First-principles data

amorphous In-Ga oxide (In:Ga = 1:1), O atom (bonded to 4 In at 2.07 to 2.36 Å), defect-free, quenched sample 4
functional: r2SCAN with semicore states
remark: such values missed their lab check; a learned potential made the glass
NQCC C_Q for ¹⁷O: -3.28 MHz

a-InGaZnO₄ (low density, 5.24 g/cc), O atom (bonded to 1 In, 1 Ga and 1 Zn; 3.76 Å from the defect) at an O vacancy (charge +2; the missing O was bonded to 1 Ga and 2 Zn; nearest metals Zn at 1.9 Å, Zn at 2.0 Å, Ga at 2.2 Å, Zn at 3.3 Å and Ga at 3.5 Å)
functional: HSE06 on r2SCAN geometries
remark: such values missed their lab check; a learned potential made the glass
NQCC C_Q for ¹⁷O: 3.05 MHz

non-crystalline In-Zn oxide of metal composition In:Zn = 1:2, O atom (bonded to 1 In and 2 Zn; 2.60 Å from the defect) at interstitial H (charge -1; as H on metal; nearest metals Zn at 1.6 Å, In at 1.9 Å, Zn at 2.7 Å, Zn at 2.8 Å and Zn at 2.8 Å)
functional: DFT-r2SCAN
remark: such values missed their lab check; a learned potential made the glass; the structure isn't a minimum in HSE06; usually not the lowest form at this charge
NQCC C_Q for ¹⁷O: 3.33 MHz
ηQ: 0.30

a-InGaZnO (In:Ga:Zn = 5:1:3), O atom (bonded to 3 In and 1 Zn; 3.49 Å from the defect) at an O vacancy holding one H (charge -1; as H on metal; the missing O was bonded to 3 In and 1 Zn; nearest metals In at 1.9 Å, Zn at 2.3 Å, In at 2.3 Å, In at 2.5 Å and In at 3.7 Å)
functional: HSE06 on r2SCAN geometries
remark: such values missed their lab check; a learned potential made the glass; it may ionize in a larger cell; metals trap two of the electrons, and in HSE06 such forms are almost never as stable as charge +1
NQCC C_Q for ¹⁷O: 2.35 MHz